[PBE+D3(BJ)] fluorite-type lanthanum dihydride, +1.5% [001] uniaxial strain: density of states within about 0.2 eV of the Fermi energy = 0.319 states/eV per atom, avg. Fermi velocity vF = 5.064 10⁵ m/s, strain-induced change in total energy = 0.535 meV/atom, uniaxial stress σ (positive in tension) = 0.831 GPa
[LDA] ZrS2, sheet: electron affinity χ = 5.58 eV
[SevenNet-l3i5 (machine-learned potential)] half-Heusler BiNiSc: volume per atom = 20.4 Å3/atom
[PBEsol] FeNiB2 (space group I-4m2): density = 7.256 g cm⁻³, mean nearest-neighbor separation = 1.939 Å, unit-cell edge length a = 2.926 Å, lattice constant c = 14.55 Å, mean distance between the nickel site and the 7 closest atoms = 2.152 Å